{"formula": "monoclinic WO₃", "sg": "P2₁/c, no. 14", "case": "molybdenum substitutional on tungsten", "xc": "DD-RSH-CAM", "remark": "this charge state isn't settled", "shortest Mo–O separation, defect charge +2 [Å]": 1.71, "Mo dopant offset from the lattice site at q = +2 [Å]": 0.44}
{"formula": "Zn2SnO4", "sg": "P4122", "case": "interstitial Mo", "xc": "HSE06", "remark": "this charge state isn't settled", "shortest Mo–O separation, defect charge +6 [Å]": 1.78, "shortest Mo–O separation, defect charge +5 [Å]": 1.90}